Hf5Zn3 in P4/mmm, -3% biaxial strain in the (001) plane / OFR2 (remark: doubtful: the k-mesh, or the interpolation on it, may be too coarse) / DOS within ~0.2 eV of EF: 0.620 states/eV per atom
Ni5Cu in P-6m2, +1.5% biaxial strain in the (0001) plane, other dimensions held / HSE06 hybrid DFT / DOS within ~0.2 eV of EF: 0.303 states/eV per atom / electron spin polarization in an energy window around EF: -24.92 % / highest spin moment of any atom: 1.064 Bohr magnetons
trigonal YGeTeO6 in P312 / DFT (PBEsol) (remark: doubtful: the average over energy may be far from the value at the Fermi level itself, and can even change the other way) / DOS within ~0.2 eV of EF: 0.482 states/eV per atom
orthorhombic Zr2Co3NiSi4 in C222 / DFT (PBEsol) / DOS within ~0.2 eV of EF: 0.611 states/eV per atom / electron spin polarization in an energy window around EF: -1.14 % / Voigt–Reuss–Hill shear modulus: 107.3 GPa / E_VRH: 272.4 GPa / highest spin moment of any atom: 0.068 Bohr magnetons / Voigt-Reuss-Hill Poisson ratio ν_VRH: 0.269
Nb2MoSe4Te2 in P3m1, -1.5% uniaxial strain along [1-100] / OFR2 / DOS within ~0.2 eV of EF: 0.785 states/eV per atom
tetragonal YNi2Ge2 in I4/mmm / HSE06 hybrid DFT / DOS within ~0.2 eV of EF: 0.435 states/eV per atom
tetragonal Y2Ni4AlGe3 in P-4m2 / r2SCAN meta-GGA / DOS within ~0.2 eV of EF: 0.582 states/eV per atom
tetragonal Pt2Ag3 in I4/mmm, at the lattice parameters of Pt2Pd3 / DFT-LDA / DOS within ~0.2 eV of EF: 0.452 states/eV per atom